DFT results

According to PBEsol with a finer k-mesh on r²SCAN+rVV10 geometries, the short-circuited W(110)/Pca2_1-Hf₀.₅Zr₀.₅O₂(001)/W(110) heterostructure (8 cation planes thick, ordered alloy, bcc W strained to fit the film, abrupt single-domain model, polarization counted from cubic fluorite, with 1/6 O added for each outermost cation at its top interface, at the bottom electrode) (remark: the same calculation in r2SCAN+rVV10 missed its lab check; includes any change in the interface's bonding) has a change in electron barrier height on polarisation reversal (pointing away from the electrode minus towards it) of -0.42 eV.

According to spin-polarized r²SCAN+rVV10 on geometries relaxed without spin, a short-circuited TiN(111)/Al₀.₆₇Sc₀.₃₃N(0001)/TiN(111) capacitor with a wurtzite film and Ti-terminated electrodes (8 cation planes thick, ordered alloy with zigzag chains of the rarer cation, rock-salt TiN strained to fit the film, abrupt single-domain model, with Mo in place of the metal of the electrode's first plane at its top interface, at the bottom electrode) (remark: the same calculation in r2SCAN+rVV10 missed its lab check; the electrode is strained by up to 5.6%; an electrode reconstructed; includes any change in the interface's bonding) has a change in electron barrier height on polarisation reversal (pointing away from the electrode minus towards it) of -1.02 eV.

According to PBEsol with a finer k-mesh on r²SCAN+rVV10 geometries, a short-circuited Pt(111)/Hf₀.₅Zr₀.₅O₂(111)/Pt(111) capacitor with the film in the ferroelectric Pca2_1 phase (6 cation planes thick, ordered alloy, fcc Pt strained to fit the film, abrupt single-domain model, polarization counted from cubic fluorite, with Y in place of all the outermost cations and 1/2 O removed for each outermost cation at its top interface, at the bottom electrode) (remark: the same calculation in r2SCAN+rVV10 missed its lab check; an electrode reconstructed; includes any change in the interface's bonding) has a change in electron barrier height on polarisation reversal (pointing away from the electrode minus towards it) of -0.05 eV.

According to RPBE on r²SCAN+rVV10 geometries, an orthorhombic (Pca2_1) Hf₀.₅Zr₀.₅O₂(001) ferroelectric capacitor with Ti-terminated TiN(111) electrodes at zero bias (8 cation planes thick, ordered alloy, rock-salt TiN strained to fit the film, abrupt single-domain model, polarization counted from cubic fluorite, with Hf in place of all the outermost cations at its top interface, at the bottom electrode) (remark: the same calculation in r2SCAN+rVV10 missed its lab check; includes any change in the interface's bonding) has a change in electron barrier height on polarisation reversal (pointing away from the electrode minus towards it) of 0.47 eV.

At the LDA on r²SCAN+rVV10 geometries level, a shorted capacitor of wurtzite Al0.75Y0.25N (0001) between N-ended ZrN(111) electrodes (8 cation planes thick, ordered alloy with zigzag chains of the rarer cation, rock-salt ZrN strained to fit the film, single domain) (remark: the same calculation in r2SCAN+rVV10 missed its lab check; an electrode reconstructed; an interface reacted; includes any change in the interface's bonding) shows a change in electron barrier height on polarisation reversal (pointing away from the electrode minus towards it) of 0.75 eV.

At the PBEsol on r²SCAN+rVV10 geometries level, a shorted capacitor of wurtzite Al0.67Sc0.33N (0001) between Mo(110) electrodes (8 cation planes thick, ordered alloy with zigzag chains of the rarer cation, bcc Mo strained to fit the film, abrupt single-domain model, with 1/3 H added for each outermost cation at its top interface, at the top electrode) (remark: the same calculation in r2SCAN+rVV10 missed its lab check; includes any change in the interface's bonding) shows a change in electron barrier height on polarisation reversal (pointing away from the electrode minus towards it) of -0.30 eV.

At the r²SCAN+rVV10 level, an orthorhombic (Pca2_1) Hf₀.₅Zr₀.₅O₂(001) ferroelectric capacitor with Ta-terminated TaN(111) electrodes at zero bias (8 cation planes thick, ordered alloy, rock-salt TaN strained to fit the film, abrupt single-domain model, polarization counted from cubic fluorite, with 1/2 H added for each outermost cation at its top interface, at the top electrode) (remark: this method missed its lab check; an electrode reconstructed; includes any change in the interface's bonding) shows a change in electron barrier height on polarisation reversal (pointing away from the electrode minus towards it) of -0.04 eV and an effective screening length of the electrodes of -0.003 Å.

According to RPBE on r²SCAN+rVV10 geometries, a shorted MIM structure with rhodium-terminated RhAl(001) plates and a (001)-oriented P4mm PbZr₀.₅Ti₀.₅O₃ insulator (17 cation planes thick, ending in PbO, ordered alloy, CsCl-type RhAl strained to fit the film, abrupt single-domain model) (remark: the same calculation in r2SCAN+rVV10 missed its lab check; the electrode is strained by up to 5.2%; includes any change in the interface's bonding) has a change in electron barrier height on polarisation reversal (pointing away from the electrode minus towards it) of 0.48 eV.

At the LDA on r²SCAN+rVV10 geometries level, a short-circuited Rh(001)/PbZr₀.₅Ti₀.₅O₃(001)/Rh(001) capacitor with a tetragonal P4mm film (17 cation layers thick, (Zr,Ti)O₂-terminated, ordered alloy, fcc Rh electrodes strained to the film, abrupt single-domain model) (remark: the same calculation in r2SCAN+rVV10 missed its lab check; the electrode is strained by up to 6.0%; a band edge may be pinned at the Fermi level; includes any change in the interface's bonding) shows a change in electron barrier height on polarisation reversal (pointing away from the electrode minus towards it) of 0.87 eV.

According to r²SCAN+rVV10, a shorted capacitor of wurtzite Al0.67Sc0.33N (0001) between Pt(111) electrodes (8 cation planes thick, ordered alloy with zigzag chains of the rarer cation, fcc Pt strained to fit the film, abrupt single-domain model, with Ga in place of all the outermost cations at its top interface, at the bottom electrode) (remark: this method missed its lab check; includes any change in the interface's bonding) has a change in electron barrier height on polarisation reversal (pointing away from the electrode minus towards it) of -0.43 eV and an effective screening length of the electrodes of -0.017 Å.

At the LDA on r²SCAN+rVV10 geometries level, the short-circuited Ru(0001)/Pca2_1-HfO₂(111)/Ru(0001) heterostructure (6 cation planes thick, hcp Ru strained to fit the film, abrupt single-domain model, polarization counted from cubic fluorite, with 1/2 H added for each outermost cation at its top interface, at the bottom electrode) (remark: the same calculation in r2SCAN+rVV10 missed its lab check; includes any change in the interface's bonding) shows a change in electron barrier height on polarisation reversal (pointing away from the electrode minus towards it) of -0.21 eV.